monoclinic O4 Si1 Ti1 (space group P2/c, No. 13) (under an applied pressure of 16 GPa) was studied in PBEsol, where its lattice parameter along the a axis equals 5.082 Å, its cell length b equals 5.102 Å, its c equals 4.941 Å, its density ρ equals 4.198 g/cm³, its average nearest-neighbor distance ⟨d_NN⟩ equals 1.774 Å and its minimum distance from O to its nearest neighbors equals 1.746 Å.

Li2IrIn (space group F-43m) (at 5 GPa) was studied in r2SCAN, where its lattice parameter along the a axis equals 6.162 Å, its density ρ equals 9.111 g/cm³, its average nearest-neighbor distance ⟨d_NN⟩ equals 2.668 Å and its Ir-site bond length averaged over the 8 nearest neighbours equals 2.668 Å.

tetragonal Bi2 O1 Si2 (space group I4/mmm, No. 139) (under an applied pressure of 3 GPa) was studied in PET-MAD-S 1.6 (machine-learned potential), where its volume per atom equals 28.8 A^3/atom.

tetragonal Bi2 Sn1 Te4 (space group I4̄m2, No. 119) (under an applied pressure of 3 GPa) was studied in GFN1-xTB (tight binding), where its volume per atom equals 29.2 A^3/atom.

monoclinic I2 O5 (space group P2₁/c, No. 14) was studied in PBEsol, where its volume per atom equals 15.1 A^3/atom.

Within r2SCAN, Ga2PSb (space group R3m) (-1% biaxial strain in the (0001) plane) is found to have a volume per atom of 24.0 A^3/atom.

Within PBE, hexagonal delafossite ScCuO₂ (biaxially strained by +1.6% in the (0001) plane) is found to have a total (electronic + ionic) dielectric constant of 15.2.

Within PBEsol, InBi (space group Pm-3m) is found to have a density ρ of 9.611 g/cm³, an average nearest-neighbor distance ⟨d_NN⟩ of 3.312 Å, a lattice parameter along the a axis of 3.825 Å and a minimum pair distance r_min around Bi sites of 3.312 Å.